According to PET-OMat-S (machine-learned potential), Mo₃Ni (space group Pm3̄n) (in the Ta₃Ni lattice) (remark: without LO-TO splitting) has a highest phonon wavenumber at q = 0 (without LO–TO splitting) of 179 1/cm.

At the PBEsol level, YScAl₂N₄ (space group C2/m) (under biaxial strain of +2.4% in the (010) plane, other dimensions fixed) (remark: without LO-TO splitting) shows a highest phonon wavenumber at q = 0 (without LO–TO splitting) of 636 1/cm.

According to PET-OMat-S (machine-learned potential), ScAuPtZn (space group F4̄3m) (remark: without LO-TO splitting) has a highest phonon wavenumber at q = 0 (without LO–TO splitting) of 220 1/cm.

According to r2SCAN+rVV10, HgGeS (space group P3m1) (+1.2% (0001) biaxial strain) (remark: without LO-TO splitting) has a highest phonon wavenumber at q = 0 (without LO–TO splitting) of 370 1/cm.